Simulation summary

Task: estimate the rVV10 result for Ge-site P (P$_{Ge}$) in orthorhombic copper germanate (1 in 6) (remark: not the ground state).
Answer: energy of substitution -1.59 eV

Task: estimate the MS0 result for Pt-site In (In$_{Pt}$) in L11 PtCu in No. 166 (1 in 16) (remark: doubtful: it includes the strain energy of another functional's geometry).
Answer: energy of substitution 0.16 eV

Task: estimate the DFT-HSE06 result for N-site C (C$_{N}$) (next to 3 Nb and 3 Zr) in Zr$_2$TaNb$_3$N$_6$ in No. 6 (1 in 12).
Answer: energy of substitution 1.44 eV

Q: What does OFR2 give for Ir-site Ag (Ag$_{Ir}$) (12-fold site) in Y$_2$HfIr$_3$ in No. 123 (1 in 27) (remark: doubtful: it includes the strain energy of another functional's geometry)?
A: The energy of substitution is 1.11 eV.

Task: estimate the DFT-HSE06 result for Sb-site Bi (Bi$_{Sb}$) in La$_5$Ni$_2$Sb in No. 69 (1 in 4) (remark: doubtful: it includes the strain energy of another functional's geometry).
Answer: energy of substitution 0.47 eV

Task: estimate the DFT-HSE06 result for C-site Ge (Ge$_{C}$) (next to 6 Ti) in Ti$_3$TaC$_2$ in No. 166 (1 in 8).
Answer: energy of substitution 3.79 eV

Task: estimate the DFT-HSE06 result for Zn-site Al (Al$_{Zn}$) (site 1 of 2) in MgCd$_3$Zn$_2$O$_6$ in No. 6 (1 in 4) (remark: doubtful: it includes the strain energy of another functional's geometry).
Answer: energy of substitution -3.12 eV

Q: What does DFT-HSE06 give for Sc substituting for Ti in L12 TiIr3 in Pm-3m (1 in 8) (remark: doubtful: it includes the strain energy of another functional's geometry)?
A: The energy of substitution is 0.65 eV.

Q: What does DFT-r2SCAN give for Ni-site Ga (Ga$_{Ni}$) (next to 6 Te) in Ni$_2$SbTe$_3$ in No. 164 (1 in 12)?
A: The energy of substitution is 0.25 eV.

Task: estimate the DFT-PBEsol result for O-site S (S$_{O}$) (site 3 of 3) in tungsten trioxide in No. 19 (1 in 24).
Answer: energy of substitution 3.54 eV

Q: What does DFT-r2SCAN give for Co substituting for Ni in SrNiO3 in Pm-3m (1 in 8) (remark: doubtful)?
A: The energy of substitution is -1.09 eV.

Q: What does DFT-PBEsol give for Te substituting for S in Ag2HgSiSSe3 in Cm (1 in 4)?
A: The energy of substitution is 0.73 eV.

Q: What does WC give for K substituting for La (next to 1 Bi, 3 Sb and 2 Te) in La6BiSb3Te2 in P-1 (1 in 18) (remark: doubtful: it includes the strain energy of another functional's geometry)?
A: The energy of substitution is 1.58 eV.

Task: estimate the r²SCAN+rVV10 result for Pt substituting for Ir in IrN2 in P21/c (1 in 12) (remark: doubtful: it includes the strain energy of another functional's geometry).
Answer: energy of substitution 0.99 eV

Task: estimate the DFT-PBEsol result for As-site Sn (Sn$_{As}$) (site 2 of 6) in In$_6$AlAs$_6$Sb in No. 8 (1 in 18).
Answer: energy of substitution 1.21 eV

Task: estimate the r²SCAN+SOC result for Ca-site Zr (Zr$_{Ca}$) in CaMgY$_2$ in No. 99 (1 in 8) (remark: doubtful: it includes the strain energy of another functional's geometry).
Answer: energy of substitution 0.79 eV